Calculated properties

When the (11-20) surface of KTaO3 (R-3) (10.9 Å film) is calculated with vdW-DF-C09, the E_vac − E_CBM is 1.80 eV.